{"formula": "GaS", "sg": "R-3m", "experiment": "GaS (hexagonal, P63/mmc): formation enthalpy = -209.2 kJ/mol (298 K)", "xc": "r2SCAN+rVV10", "enthalpy of formation [eV/atom]": -0.8}
{"formula": "TlTaOBr2Cl2", "sg": "C2, #5", "case": "v_Cl^{0} center, Cl-rich regime", "xc": "r2SCAN+rVV10", "unrelaxed E_form [eV]": 3.83}
{"formula": "HgCdSeS", "sg": "R3m", "case": "Hg vacancy", "xc": "r2SCAN+rVV10 with HSE06 band edges", "remark": "further charges may be stable", "(2+/0) charge transition level above the VBM [eV]": 0.12, "(2+/0) charge transition level below the CBM [eV]": 0.57, "(0/2-) charge transition level above the VBM [eV]": 0.35, "(0/2-) charge transition level below the CBM [eV]": 0.34}
{"formula": "ordered GeSe0.25S0.75", "sg": "P-1, #2", "case": "S_Se center, defect formation energy minimized over growth conditions", "xc": "r2SCAN+rVV10 with HSE06 band edges", "defect formation energy ΔH_D,q (q = 0, E_F = E_V) [eV]": -0.04}